LaRuRh2B (space group P4/mmm, #123) was studied in OFR2, where its electronic density of states near the Fermi level (within about 0.2 eV) equals 0.715 states/eV per atom.
Within r2SCAN, MgCdHg2Te4 (space group Cm, #8) is found to have a theoretical bandgap of 0.42 eV.